{"compound": "Sc2Ni3", "space_group": "Cmce", "method": "r2SCAN", "volume [Å³ per atom]": 14.9}
{"compound": "Li2MgPbS4", "space_group": "I-4", "method": "HSE06", "theoretical band gap [eV]": 2.61}
{"compound": "MoSn2S2Se4", "space_group": "C2/m", "method": "rev-vdW-DF2", "theoretical band gap [eV]": 0.00}
{"compound": "MgAg2GeTe4", "space_group": "I-42m", "method": "PET-OMat-S (machine-learned potential)", "energy of formation [eV per atom]": -0.28}